Computed values

bixbyite indium sesquioxide, Ta_In defect (site 1 of 2), 1 in 16; HSE06; computed largest spacing between adjacent energy levels near the Fermi level 2.317 eV; computed occupied-unoccupied gap 0.000 eV; vs measured: undoped In2O3 (Ia-3): band gap = 2.89 eV
simple hexagonal graphite (carbon), neutral V_C defect, 72-atom cell; r²SCAN+rVV10 (remark: doubtful: the moment doesn't fit the electron count, so bands are partly filled on this k-mesh); net μ_spin per cell 2.111 μB; maximum local spin moment 0.392 μB
monoclinic Sn2Si4C5Ge [P2], neutral V_C defect (site 2 of 3), 48-atom cell, from the pure elements; r²SCAN+D3(BJ)-ATM; formation energy 1.54 eV
trigonal ZrPtSe2Te2 [P3m1]; r²SCAN+D3(BJ); density of states N(E) averaged over approximately E_F ± 0.4 eV 0.191 states/eV per atom
tetragonal Ba3Au4Al4 [I-42m]; TASK; density of states N(E) averaged over approximately E_F ± 0.4 eV 0.591 states/eV per atom
rhombohedral VMo2CrO6 [R3], W_Cr defect, 1 in 4; PBEsol (remark: doubtful); net μ_spin per cell 0.177 μB; maximum local spin moment 0.072 μB
antiperovskite Ca3GeN, Si_Ge defect, 1 in 8; r²SCAN; lattice parameter a 4.791 Å; ⟨d⟩ from the doped site to its 12 NNs 3.379 Å; change in average atomic volume -0.058 %
monoclinic ordered In0.5Ga0.5B2As3 [Cm]; SCAN+rVV10 (remark: doubtful: it includes the strain energy of another functional's geometry); ΔE_f 0.00 eV per atom
monoclinic ordered Hf0.6Zr0.4SSe [Cm]; PET-OMAD-S+D3(BJ) (machine-learned potential); lowest zone-centre optic mode frequency (negative when imaginary) 45.30 1/cm
cubic indium germanate, Sr_In defect, 1 in 8; r²SCAN+rVV10; net μ_spin per cell 1 μB; maximum local spin moment 0.074 μB
monoclinic Ba2YS3 [C2/m]; HSE06; density of states N(E) averaged over approximately E_F ± 0.4 eV 0.283 states/eV per atom
Ag11CuSn3Sb [Pmm2], Li substituting for Ag (site 6 of 6), 1 in 22; PBEsol; density of states N(E) averaged over approximately E_F ± 0.4 eV 0.259 states/eV per atom
cubic Cu7Zn [Fm-3m], Au_Zn defect, 1 in 4; r²SCAN+SOC; density of states N(E) averaged over approximately E_F ± 0.4 eV 0.279 states/eV per atom
Zr4GaPN2 [P-6m2], neutral P interstitial, 32-atom cell; r²SCAN; greatest distance moved by any host atom 0.902 Å
rhombohedral Mg2Co3Ga [R-3m], neutral Mg_Ga defect, 24-atom cell; HSE06; density of states N(E) averaged over approximately E_F ± 0.4 eV 0.257 states/eV per atom; spin polarisation in the vicinity of the Fermi level 15.91 %; net μ_spin per cell 22.24 μB; maximum local spin moment 1.962 μB
monoclinic Na2CN2 (sodium cyanamide) [C2/m], (010) slab, 19.8 Å film; HSE06; VBM depth below vacuum 5.04 eV